Calculated properties

Task: estimate the HSE06, on the structure from r2SCAN+U result for La2Cu2O5 (Pbam).
Answer: electronic permittivity 5.29

Task: estimate the DFT-HSE06 result for wolframite InTaO4.
Answer: electronic permittivity 4.24, lowest optical vibration at Γ 109 cm⁻¹ and highest vibration at Γ, with the longitudinal shift 831 cm⁻¹

Task: estimate the DFT-r2SCAN result for LiBF4 (Cmcm).
Answer: electronic permittivity 1.86

Q: What does DFT-r2SCAN give for Ba6Hf5TaO17N (Pmmm)?
A: The electronic permittivity is 4.75, the lowest optical vibration is -261 cm⁻¹ and the highest vibration at Γ, with the longitudinal shift is 781 cm⁻¹.

Q: What does DFT-r2SCAN give for SnBrF (Pna21)?
A: The electronic permittivity is 4.02, the lowest optical vibration at Γ is 22 cm⁻¹, the highest vibration at Γ, with the longitudinal shift is 388 cm⁻¹ and the mean frequency of the polar vibrations is 59 cm⁻¹.

Q: What does r2SCANh give for Hg6Cd2ZrTi7O24 (R3)?
A: The electronic permittivity is 6.00, the lowest optical vibration at Γ is -28 cm⁻¹ and the highest vibration at Γ, with the longitudinal shift is 838 cm⁻¹.

Q: What does DFT-HSE06 give for LiCuTiO3 (R3c)?
A: The electronic permittivity is 5.41, the lowest optical vibration at Γ is -64 cm⁻¹ and the highest vibration at Γ, with the longitudinal shift is 762 cm⁻¹.

Q: What does HSE06, on the structure from r2SCAN give for TiNbVO6 (Cm)?
A: The electronic permittivity is 5.74.

Task: estimate the DFT-r2SCAN result for Be2Si2C3 (I-4m2).
Answer: electronic permittivity 6.84, lowest optical vibration at Γ 305 cm⁻¹, highest vibration at Γ, with the longitudinal shift 975 cm⁻¹ and mean frequency of the polar vibrations 662 cm⁻¹

Task: estimate the DFT-r2SCAN result for Na2CdSnS4 (Pmn21).
Answer: electronic permittivity 4.06

Q: What does DFT-r2SCAN give for Rb3K3BaHfNb6O21 (R3)?
A: The electronic permittivity is 4.89, the lowest optical vibration at Γ is 106 cm⁻¹, the highest vibration at Γ, with the longitudinal shift is 844 cm⁻¹ and the mean frequency of the polar vibrations is 202 cm⁻¹.

Task: estimate the DFT-r2SCAN result for Ca2ScTaO6 (P-1).
Answer: electronic permittivity 4.35, lowest optical vibration at Γ -21 cm⁻¹ and highest vibration at Γ, with the longitudinal shift 835 cm⁻¹

Task: estimate the HSE06, on the structure from r2SCAN result for CaFe2O4-type BaGd2O4.
Answer: electronic permittivity 3.95

Q: What does r2SCAN+U give for RhVO4 (I41md)?
A: The electronic permittivity is 15.76, the lowest optical vibration is -134 cm⁻¹, the highest vibration at Γ, with the longitudinal shift is 805 cm⁻¹, the largest principal refractive index is 4.12 and the largest principal Born charge of V is 8.73 e.

Q: What does DFT-r2SCAN give for RbTe2O6 (R-3m)?
A: The electronic permittivity is 5.48, the lowest optical vibration at Γ is 42 cm⁻¹ and the highest vibration at Γ, with the longitudinal shift is 764 cm⁻¹.

Task: estimate the HSE06, on the structure from r2SCAN+U result for Na5Mn2AlF12 (P21/c).
Answer: electronic permittivity 1.96